GeTiO4 (Cmmm, #65) by DFT-HSE06 → computed band gap 2.8 eV
LiH (Fm-3m) by DFT (LDA) → computed band gap 2.5 eV
Cd2SbPTe6 (Cm, #8) by PBEsol+D3(BJ) → computed band gap 0.0 eV
KAlF4 (I-4m2) by HSE03 → computed band gap 8.3 eV